- ZrTi2Ga4 in I4/mmm: DFT (PBEsol) density of states within about 0.2 eV of the Fermi level 0.698 states/eV per atom
- Pt2CoAl3 in P4/mmm, No. 123, +1.5% [110] uniaxial strain, lateral dimensions fixed: HSE06 hybrid DFT density of states within about 0.2 eV of the Fermi level 0.239 states/eV per atom, energy relative to the unstrained cell 2.754 meV/atom, uniaxial stress, positive in tension 4.490 GPa
- CaAgAs in I4/mmm, on the lattice of CaLiAs: HSE06 hybrid DFT density of states within about 0.2 eV of the Fermi level 0.245 states/eV per atom
- HfPd2 in Fddd, No. 70: BEEF-vdW density of states within about 0.2 eV of the Fermi level 0.339 states/eV per atom
- WPt2Cu in P4/mmm, No. 123, (100) plane strained biaxially by -0.75%: DFT (PBEsol) density of states within about 0.2 eV of the Fermi level 0.452 states/eV per atom, mean Fermi velocity 5.500 10⁵ m/s, energy relative to the unstrained cell 2.253 meV/atom, mean in-plane stress, positive in tension -3.546 GPa
- YScAg4 in C2/m: WC density of states within about 0.2 eV of the Fermi level 0.406 states/eV per atom
- NbVW in P-3m1, No. 164, shear strain of +3.6% between the [0001] and [1-100] directions: HSE06 hybrid DFT density of states within about 0.2 eV of the Fermi level 0.813 states/eV per atom, energy relative to the unstrained cell 2.003 meV/atom, shear stress 1.464 GPa
- Mg2Sc2Au3Zn in P-4m2, No. 115: HSE06 hybrid DFT density of states within about 0.2 eV of the Fermi level 0.425 states/eV per atom
- Cu3Au-type Ni3In, uniaxial strain ε = -1% along [110]: r2SCAN-L density of states within about 0.2 eV of the Fermi level 0.818 states/eV per atom, mean Fermi velocity 2.688 10⁵ m/s, spin polarisation near the Fermi level -62.23 %, largest spin moment on one atom 0.296 μB
- AlSH in P-6m2, No. 187: SCAN density of states within about 0.2 eV of the Fermi level 0.133 states/eV per atom
- HfTi2Cu3 in P-3m1, No. 164, lattice fixed to that of HfTi2Zn3: r2SCAN+D3(BJ) density of states within about 0.2 eV of the Fermi level 0.623 states/eV per atom, spin polarisation near the Fermi level 6.51 %, largest spin moment on one atom 0.937 μB
- Fe2Pt in Cmmm: PBEsol+SOC density of states within about 0.2 eV of the Fermi level 1.026 states/eV per atom, largest spin moment on one atom 2.663 μB, largest orbital moment on one atom, in size 0.079 μB
- CaCu in Cmcm, No. 63: r2SCAN-L density of states within about 0.2 eV of the Fermi level 0.550 states/eV per atom, mean Fermi velocity 5.457 10⁵ m/s
- RhPt in Pm-3m, No. 221: HSE06 hybrid DFT density of states within about 0.2 eV of the Fermi level 0.792 states/eV per atom, mean Fermi velocity 7.035 10⁵ m/s
- TiPtPd2 in P4/mmm, No. 123, lattice fixed to that of HfPtPd2: DFT (PBEsol) density of states within about 0.2 eV of the Fermi level 0.496 states/eV per atom, mean Fermi velocity 2.118 10⁵ m/s, Drude plasma energy (mean over directions) 2.486 eV, Drude plasma energy (in the basal plane) 2.545 eV, Drude plasma energy (along c) 2.361 eV, resistivity times mean free path, ρλ (mean over directions) 38.46 10⁻¹⁶ Ω m²
- Ba2CuO3 in Immm, -0.5% uniaxial strain along [001]: r2SCAN meta-GGA density of states within about 0.2 eV of the Fermi level 0.114 states/eV per atom, energy relative to the unstrained cell 0.158 meV/atom, uniaxial stress, positive in tension -0.624 GPa
- MgPbSSe in P4/mmm, No. 123, lattice fixed to that of MgCdSSe: WC density of states within about 0.2 eV of the Fermi level 0.032 states/eV per atom
- Ta3Nb3Pt2 in Pmm2, No. 25: r2SCAN+D3(BJ)-ATM density of states within about 0.2 eV of the Fermi level 1.134 states/eV per atom
- La2GaSi2Ge in P-6m2, No. 187: MS1 density of states within about 0.2 eV of the Fermi level 0.570 states/eV per atom
- AgCu8 in I4/mmm, +2.4% biaxial strain in the (001) plane: HSE06 hybrid DFT (remark: doubtful: the k-mesh, or the interpolation on it, may be too coarse) density of states within about 0.2 eV of the Fermi level 0.242 states/eV per atom
- Zn2PtAg in P4/mmm: WC density of states within about 0.2 eV of the Fermi level 0.215 states/eV per atom
- Zr2AuCu in Pmm2, No. 25: r2SCAN meta-GGA density of states within about 0.2 eV of the Fermi level 1.039 states/eV per atom, mean Fermi velocity 2.786 10⁵ m/s, Drude plasma energy (mean over directions) 4.112 eV, resistivity times mean free path, ρλ (mean over directions) 10.55 10⁻¹⁶ Ω m²
- bismuth ferrite (BiFeO3) in R-3c, No. 167: WC density of states within about 0.2 eV of the Fermi level 0.590 states/eV per atom, spin polarisation near the Fermi level -52.72 %, largest spin moment on one atom 3.213 μB [observed: BiFeO3 (R3c): ordered moment = 3.75 μB (for Fe)]
- GaCoF6 in R-3, No. 148: r2SCAN meta-GGA (remark: doubtful: the run may have ended in a false, metastable or unconverged electronic or spin state) density of states within about 0.2 eV of the Fermi level 0.653 states/eV per atom, spin polarisation near the Fermi level -100 %